Computed values

vacant O site near the boundary between HfO2 and GaN(0001), 0.8 Å inside the a-HfO2 layer, measured from interface 1 with the Ga-face (0001) of GaN; HSE06 (remark: one site in one model; includes a wider rearrangement of the stack; a lower structure may be missing; this method missed its lab check); energy of the +2/0 transition level relative to the valence-band edge of GaN 2.02 eV